DFT results

Task: estimate the DFT (r2SCAN) result for B3AlP3As (space group Amm2).
Answer: cell length a 3.391 Å, b lattice parameter 6.927 Å, cell parameter along the c axis 9.813 Å, ρ 3.274 g cm⁻³, mean nearest-neighbour distance 2.070 Å and minimum distance from As to its nearest neighbors 2.040 Å

Q: What does DFT (r2SCAN) give for tetragonal magnesium monosulfide (space group #136) (biaxially strained by +2% in the (110) plane)?
A: The cell length a is 6.812 Å, the cell parameter along the c axis is 4.141 Å, the ρ is 1.950 g cm⁻³, the mean nearest-neighbour distance is 2.450 Å, the minimum distance from S to its nearest neighbors is 2.440 Å and the distance from sulfur to the furthest atom in its first coordination sphere is 2.482 Å.
Experimentally, unstrained MgS (NaCl type, Fm-3m) has a density of 2.66 g/cm³.

Q: What does DFT (r2SCAN) give for monoclinic Ag1 B1 S2 (space group #15)?
A: The cell length a is 7.570 Å, the b lattice parameter is 9.081 Å, the cell parameter along the c axis is 5.206 Å, the ρ is 3.835 g cm⁻³, the mean nearest-neighbour distance is 2.048 Å and the cell angle beta (conventional cell) is 117.8 degrees.

Q: What does DFT (r2SCAN) give for Zr3NiO (space group Cmcm)?
A: The cell length a is 3.336 Å, the b lattice parameter is 10.95 Å, the cell parameter along the c axis is 8.785 Å, the ρ is 7.214 g cm⁻³, the mean nearest-neighbour distance is 2.366 Å and the minimum distance from O to its nearest neighbors is 2.290 Å.

Task: estimate the DFT (r2SCAN) result for tetragonal barium lead oxide Ba₄PbO₅ (space group #79) (biaxially strained by +2% in the (001) plane).
Answer: cell length a 8.764 Å, cell parameter along the c axis 5.513 Å, ρ 6.561 g cm⁻³, mean nearest-neighbour distance 2.620 Å, minimum distance from Pb to its nearest neighbors 2.151 Å and distance from lead to the furthest atom in its first coordination sphere 2.151 Å

Q: What does r2SCAN+D3(BJ) give for trigonal Ga3 In1 S1 Te3 (space group #156) (biaxially strained by +2% in the (0001) plane)?
A: The cell length a is 4.107 Å, the cell parameter along the c axis is 16.58 Å, the ρ is 5.066 g cm⁻³, the mean nearest-neighbour distance is 2.583 Å, the minimum distance from S to its nearest neighbors is 2.580 Å and the distance from sulfur to the furthest atom in its first coordination sphere is 2.580 Å.

Task: estimate the hybrid DFT (HSE06) result for orthorhombic indium gallium aluminum arsenide InGa₂AlAs₄ (space group #38) (uniaxial [100] strain of -3%).
Answer: cell length a 3.970 Å, b lattice parameter 8.191 Å, cell parameter along the c axis 11.75 Å, ρ 5.051 g cm⁻³, mean nearest-neighbour distance 2.469 Å and minimum distance from Ga to its nearest neighbors 2.442 Å

Task: estimate the DFT (r2SCAN) result for cubic ScZrW₄ intermetallic (space group #216).
Answer: cell length a 7.614 Å, ρ 13.11 g cm⁻³ and mean nearest-neighbour distance 2.843 Å